GGA-PBE run on zincblende aluminium arsenide (space group F4̄3m, No. 216), +2% equibiaxial strain in (111), other strain components zero finished: elastic strain energy = 9.349 meV/atom, average in-plane normal stress (+ tensile, − compressive) = 3.059 GPa
CHGNet 0.3.0 (machine-learned potential) run on rhombohedral CoOPdSe (space group R3m, No. 160), +1.5% uniaxial deformation along [0001] finished: elastic strain energy = 0.129 meV/atom, uniaxial stress (tension positive) = 0.524 GPa
SevenNet-0 (machine-learned potential) run on Ta6GeSi (space group Pm-3), +0.5% biaxial strain in the (110) plane finished: elastic strain energy = 0.663 meV/atom, average in-plane normal stress (+ tensile, − compressive) = 1.247 GPa
GGA-PBE run on orthorhombic AlBIn₆N₂P₆ (space group Imm2, No. 44), +1.5% uniaxial deformation along [010] finished: elastic strain energy = 1.553 meV/atom, uniaxial stress (tension positive) = 1.581 GPa
LDA run on matlockite ClFPb, -3% equibiaxial strain in (100), other strain components zero finished: elastic strain energy = 17.16 meV/atom, average in-plane normal stress (+ tensile, − compressive) = -5.234 GPa
PET-OMat-S+D3(BJ) (machine-learned potential) run on CoNbSn half-Heusler, (001) biaxial strain, ε = +1.5% finished: elastic strain energy = 7.803 meV/atom, average in-plane normal stress (+ tensile, − compressive) = 4.840 GPa
bond-order (force field) run on wurtzite cadmium(II) selenide, [112̄0], [11̄00] shear strain component = +2.25% finished: elastic strain energy = 0.886 meV/atom, stress in shear = 0.474 GPa
PBE+D3(BJ) run on MoSeS (space group P-3m1), +3.6% biaxial strain in the (0001) plane, other dimensions held finished: elastic strain energy = 34.41 meV/atom, average in-plane normal stress (+ tensile, − compressive) = 7.915 GPa
PET-MAD-S 1.6 (machine-learned potential) run on MgZn3O4 (space group Pm), +4.5% shear strain between [100] and [001] finished: elastic strain energy = 3.325 meV/atom, stress in shear = 1.909 GPa
PET-MAD-S 1.6 (machine-learned potential) run on hexagonal lithium iodide (space group P6₃mc, No. 186), (0001) biaxial strain, ε = -0.75% finished: elastic strain energy = 0.225 meV/atom, average in-plane normal stress (+ tensile, − compressive) = -0.129 GPa
PET-OMAD-S+D3(BJ) (machine-learned potential) run on orthorhombic copper silver sulfide (space group Pnma, No. 62), +1.5% uniaxial deformation along [010] (remark: doubtful: it relaxed to a cell whose proportions differ from the given one's by over 8%) finished: elastic strain energy = 1.359 meV/atom, uniaxial stress (tension positive) = 1.873 GPa
GGA-PBEsol run on hexagonal sodium tetrafluoroscandate (space group P6̄, No. 174), +2% equibiaxial strain in (112̄0), other strain components zero finished: elastic strain energy = 5.404 meV/atom, average in-plane normal stress (+ tensile, − compressive) = 4.006 GPa